Task: estimate the PBE result for Si$_2$GeC (P$\bar{4}$m2).
Answer: V/N 15.3 Å³/atom

Task: estimate the MACE-MPA-0 (machine-learned potential) result for AuCdSn$_8$ (C222).
Answer: V/N 27.1 Å³/atom